Mg₂AlGa₃Te₈ (C2)
functional: revTPSS
remark: doubtful: it includes the strain energy of another functional's geometry
energy relative to the composition-weighted average of MgGa₂Te₄ and MgAl₂Te₄ in their I4̄ forms: 1.156 meV per atom